PBEsol at r2SCAN's lattice gives an interstitial nitrogen atom (N(i)) in zinc-blende SiC (3C structure, charge state -1, defect point group C1) a N-C bond distance at the defect site of 1.420 Å.